ZrCu2Cd(1 0 0) slab [Fm-3m] by PBE -> surface energy σ 1.69 J m⁻²
BaThBi4(0 1 0) slab [Cmcm] by r2SCAN+rVV10 -> surface energy σ 0.82 J m⁻²
CsPaO3(1 0 0) slab [Fd-3m] by r2SCAN+rVV10 -> surface energy σ 1.01 J m⁻²
UZrSi(1 1 1) slab [P4/nmm] by r2SCAN -> surface energy σ 1.64 J m⁻²
ScZr3(2 2 1) slab [Pm-3m] by PBE -> surface energy σ 1.51 J m⁻²
Mg2BeCl6(0001) slab [P-31m] by r2SCAN+rVV10 -> surface energy σ 0.10 J m⁻²
LaPd [Fm-3m], (100) surface by PBE -> surface energy σ 0.62 J m⁻²
fluorite-type copper dialuminide(1 1 1) slab [Fm-3m] by r2SCAN -> surface energy σ 1.42 J m⁻²
TiV2C(1 1 1) slab [P4/nmm] by r2SCAN+rVV10 -> surface energy σ 2.74 J m⁻²
PbSnTe2(1 1 0) slab [P4/mmm] by r2SCAN+rVV10 -> surface energy σ 0.34 J m⁻²
ordered Rb0.5Na0.5Pd2P2(1 0 0) slab [Amm2], another cut of the same face by r2SCAN -> surface energy σ 0.44 J m⁻²
Sc2Zr3Te10(0 0 1) slab [C2/m] by PBE -> surface energy σ 0.04 J m⁻²
Th2SbO2(0 0 1) slab [I4/mmm] by r2SCAN -> surface energy σ 1.10 J m⁻²
BaSrPdAg(3 3 1) slab [F-43m] by r2SCAN+rVV10 -> surface energy σ 0.66 J m⁻²
lanthanum monosulfide(10-10) slab [P6_3/mmc] by r2SCAN -> surface energy σ 0.77 J m⁻²
antifluorite diiridium phosphide(1 0 0) slab by PBE -> surface energy σ 1.77 J m⁻²